Computed values

Calculations on CaRh2Si (P6_3/mmc, hexagonal) with r2SCAN meta-GGA yield a rhodium electric field gradient (Vzz) of -8.68 ×10²¹ V/m² and an EFG asymmetry parameter η at the Rh site of 0.98.

Calculations on Cs3Np3ZrS8 (R-3m) with r2SCAN+rVV10 yield an effective density of states for holes at T = 300 K of 4.6e+19 cm^-3, a ΔE to next VB (same spin) of 0.00 eV and an energy spacing ΔE between the α- and β-spin valence-band tops of 2.18 eV.

Calculations on Ra5TeS4 (C2/m, monoclinic) with r2SCAN+rVV10 yield an average Ra Bader charge of 1.48 e, an average Te Bader charge of -1.41 e and an average S Bader charge of -1.50 e.

Calculations on C7H8N2O3S (P-1, triclinic) with r2SCAN+rVV10 yield an energy separation between the two highest valence bands of 0.34 eV.

Calculations on Ta3MnFe2 (Cmmm, orthorhombic) with r2SCAN meta-GGA yield a heat of formation of -0.06 eV per atom.

Calculations on LaIr2Zn2B (P4/mmm, tetragonal) with r2SCAN meta-GGA yield an absolute value of eQV_zz/h at the zinc nucleus of 14.8 MHz, a highest-frequency Zn NQR line of 4.43 MHz, a boron electric field gradient (Vzz) of 1.91 ×10²¹ V/m², an EFG asymmetry parameter η at the B site of 0.00, an absolute value of eQV_zz/h at the boron nucleus of 1.88 MHz and a highest-frequency B NQR line of 0.938 MHz.

With HSE06 hybrid DFT, we obtain for SrYAgBr6 (P-31c, trigonal) a calculated Eg of 4.68 eV.

Calculations on Sr2CuAl2 (Immm) with r2SCAN meta-GGA yield a K0 of 37 GPa.

Calculations on K2BaHg2Se4 (C2/m) with r2SCAN+rVV10 yield an effective mass of electrons of 0.22 m0.

With r2SCAN meta-GGA, we obtain for Y2Zn3Al (Imm2, orthorhombic) a ρλ along the worst axis of 15.2 ×10⁻¹⁶ Ω m².

With r2SCAN meta-GGA, we obtain for Mg(HSO4)2 (P21/c) a volume per atom of 11.3 Å^3/atom.

With r2SCAN+rVV10, we obtain for Rb3Sc3ZrSe8 (R-3m) an energy separation between the two highest valence bands of 0.00 eV.

With r2SCAN+rVV10, we obtain for Cs2BaInBr5 (Cmc2_1, orthorhombic) a barium electric field gradient (Vzz) of 4.24 ×10²¹ V/m², an EFG asymmetry parameter η at the Ba site of 0.66, an absolute value of eQV_zz/h at the barium nucleus of 24.2 MHz, a highest-frequency Ba NQR line of 12.9 MHz, an indium electric field gradient (Vzz) of -5.79 ×10²¹ V/m² and an EFG asymmetry parameter η at the In site of 0.04.

Calculations on C16H14CuN8 (P2_1/c, monoclinic) with r2SCAN+rVV10 yield a 3d-projected electron count per Cu site in the occupied bands of 9.3, a centroid of the occupied Cu 3d PDOS (E_VBM = 0) of -2.43 eV, a 2p-projected electron count per C site in the occupied bands of 2.7, a centroid of the occupied C 2p PDOS (E_VBM = 0) of -5.44 eV, a 2p-projected electron count per N site in the occupied bands of 3.6 and a centroid of the occupied N 2p PDOS (E_VBM = 0) of -4.32 eV.

Calculations on rocksalt CdSe with GW (G0W0 from HSE06) yield a calculated smallest valence-to-conduction band separation at the same k-point of 1.98 eV, a Z_VBM of 0.79 and a Z_CBM of 0.81. When CdSe (P63mc) is measured, the band gap is 1.7 eV (300 K).

Calculations on NaAs4O6Br (Pnma) with r2SCAN+rVV10 shifted to the HSE06 gap yield an optical absorption edge at 1 μm⁻¹ (direct transitions only) of 4.54 eV, a calculated absorption edge offset above Eg of 0.22 eV, an optical absorption edge at 10 μm⁻¹ (direct transitions only) of 4.77 eV, a 589 nm absorption coefficient due to k-conserving transitions of 0.00 per μm and a theoretical maximum power conversion efficiency of a 0.5 μm thick solar cell from direct absorption of 0.0 %.

Calculations on Cs3AgCo2Br8 (P-3m1, trigonal) with r2SCAN+U+rVV10 yield a formation energy relative to the convex hull of 31 meV atom⁻¹ and a calculated density of 4.29 g cm⁻³.

Calculations on KGdO2 (R-3m, rhombohedral) with r2SCAN meta-GGA yield a potassium electric field gradient (Vzz) of -3.52 ×10²¹ V/m², an EFG asymmetry parameter η at the K site of 0.00, an absolute value of eQV_zz/h at the potassium nucleus of 5.13 MHz, a highest-frequency K NQR line of 2.57 MHz, a gadolinium electric field gradient (Vzz) of 17.7 ×10²¹ V/m² and an EFG asymmetry parameter η at the Gd site of 0.00.

Calculations on Ag5PTe2S4 (Amm2) with r2SCAN meta-GGA yield a reflectance dip wavelength of 500 nm and a reflectivity at the bottom of the spectral dip of 28 %.

Calculations on Cs3MgSn2Cl9 (P-3m1, trigonal) with r2SCAN+rVV10 yield a calculated Eg of 2.69 eV.

Calculations on SrAgP3O9 (P-1, triclinic) with r2SCAN shifted to the HSE06 gap yield a 589 nm refractive index along an indicatrix axis inclined at 32° to a of 1.63, a n at 589 nm along the indicatrix axis 41° from the crystallographic c axis of 1.64 and a principal refractive index at 589 nm (40° from b) of 1.66.

With r2SCAN meta-GGA, we obtain for Sr2Pd4Zn3Al (P-4m2, tetragonal) an unscreened intraband plasma energy of 4.49 eV, a smallest principal Drude plasma energy ħω_p of 3.72 eV, an energy of the lowest plasmon mode of 10.33 eV, a localised surface plasmon Q factor (−ε1/ε2) for 633 nm light of 0.89, an opaque-surface solar absorptance α_sol of 30 % and a fraction of daylight transmitted by a 10-nm-thick film of 36 %.

Calculations on Sc2PdGe2 (P4/mbm, tetragonal) with r2SCAN meta-GGA yield an average atomic basin volume of scandium from Bader analysis of 11.7 Å3, an average atomic basin volume of palladium from Bader analysis of 23.1 Å3 and an average atomic basin volume of germanium from Bader analysis of 21.4 Å3.

With r2SCAN meta-GGA, we obtain for TaCoGa (P-62m, hexagonal) an average Ta Bader charge of 1.09 e, an average Co Bader charge of -0.88 e and an average Ga Bader charge of -0.20 e.